Formula; Case; Functional; Remark; ¹⁷O NMR quadrupolar coupling parameter C_Q [MHz]; Quadrupolar asymmetry parameter η_Q
a-InGaZnO₄ (low density, 5.53 g/cc); O atom (bonded to 4 In at 2.05 to 2.25 Å), defect-free, quenched sample 5; r²SCAN; "such values missed their lab check; a learned potential made the glass"; -1.54; 0.83